Simulation summary

Compound  Space group  Case  Functional  Remark  Result  observed
Ti2TaVMn  Fmm2, #42  -  BLYP  -  density of states within about 0.4 eV of the Fermi level 1.518 states/eV per atom; largest spin moment on one atom 0.000 μB  -
TiZn  Pmma  on the lattice of TiAl  TPSS  -  density of states within about 0.4 eV of the Fermi level 0.999 states/eV per atom  -
WH  P63/mmc  -  PBEsol  -  density of states within about 0.4 eV of the Fermi level 0.366 states/eV per atom  -
PtZn2Al  P4/mmm  -  optB88-vdW  -  density of states within about 0.4 eV of the Fermi level 0.256 states/eV per atom  -
La2YLuPSbBi2  Pm, #6  -  r2SCAN+SOC  -  density of states within about 0.4 eV of the Fermi level 0.190 states/eV per atom; energy of mixing from La2Y2PSbBi2 and La2Lu2PSbBi2 in the P2/m structure -1.356 meV/atom  -
Rh4Ni2AlIn5  I4/mmm, #139  at the lattice parameters of Co4Ni2AlIn5  WC  -  density of states within about 0.4 eV of the Fermi level 0.385 states/eV per atom  -
CrAl3  I4/mmm, #139  -  HISS  -  density of states within about 0.4 eV of the Fermi level 0.206 states/eV per atom; largest spin moment on one atom 3.687 μB  -
SrCaHg4  Cm, #8  -  HSE06  -  density of states within about 0.4 eV of the Fermi level 0.470 states/eV per atom  -
V4FeW3  Im-3m  -  HSE06  -  density of states within about 0.4 eV of the Fermi level 0.397 states/eV per atom; highest zone-centre vibration of the computed cell 331.6 cm⁻¹  -
Zr2AlC  R3m, #160  -  r2SCAN  -  density of states within about 0.4 eV of the Fermi level 0.396 states/eV per atom  -
HfTi5C6  P-3m1, #164  -  r2SCAN  -  density of states within about 0.4 eV of the Fermi level 0.138 states/eV per atom  -
ZrCo5  F-43m, #216  -  HSE06  doubtful: the run may have ended in a false, metastable or unconverged electronic or spin state  density of states within about 0.4 eV of the Fermi level 0.662 states/eV per atom; spin polarisation near the Fermi level -40.28 %  -
Ti2NbV3N6  R3  -  HSE06  -  density of states within about 0.4 eV of the Fermi level 0.373 states/eV per atom  -
zincblende InBi  -  -  PBEsol  -  density of states within about 0.4 eV of the Fermi level 0.131 states/eV per atom; shear modulus (Hill average) 14.42 GPa; Young's modulus (Hill average) 38.14 GPa; elastic constant C11 48.09 GPa; elastic constant C12 29.64 GPa; elastic constant C44 19.46 GPa  -
Sr2Ni2InSn5  Amm2  -  r2SCAN  -  density of states within about 0.4 eV of the Fermi level 0.356 states/eV per atom; highest zone-centre vibration of the computed cell 222.5 cm⁻¹  -
MnCr2Te4  P-1, #2  -  PBEsol  -  density of states within about 0.4 eV of the Fermi level 0.541 states/eV per atom; shear modulus (Hill average) 26.95 GPa; Young's modulus (Hill average) 68.12 GPa; highest zone-centre vibration of the computed cell 226.7 cm⁻¹; largest spin moment on one atom 3.764 μB; Poisson's ratio (Hill average) 0.264  -
Zr4V3CrGe4  C2/m, #12  under 5 GPa  r2SCAN+rVV10  -  density of states within about 0.4 eV of the Fermi level 0.450 states/eV per atom  -
Y2CuAgSn  Pm, #6  -  HISS  -  density of states within about 0.4 eV of the Fermi level 0.528 states/eV per atom  -
karelianite (V2O3)  -  -  optB88-vdW  -  density of states within about 0.4 eV of the Fermi level 0.812 states/eV per atom; spin polarisation near the Fermi level 62.12 %; largest spin moment on one atom 1.786 μB  ordered moment = 1.2 μB (for V)
In6N2AsPSb2  Cm, #8  -  WC  -  density of states within about 0.4 eV of the Fermi level 0.193 states/eV per atom  -
Rb2In2PbSn  P4mm  -  MS-PBEl  doubtful  density of states within about 0.4 eV of the Fermi level 0.289 states/eV per atom  -
Ca2Zn3CdGa2Al2  C2, #5  -  r2SCAN+D3(BJ)-ATM  -  density of states within about 0.4 eV of the Fermi level 0.316 states/eV per atom  -
ZrWN2  P-6, #174  -  TPSS  -  density of states within about 0.4 eV of the Fermi level 0.175 states/eV per atom  -
Ta3NbSe8  R3m, #160  -  r2SCAN+D3(BJ)  -  density of states within about 0.4 eV of the Fermi level 0.575 states/eV per atom; highest zone-centre vibration of the computed cell 268.2 cm⁻¹  -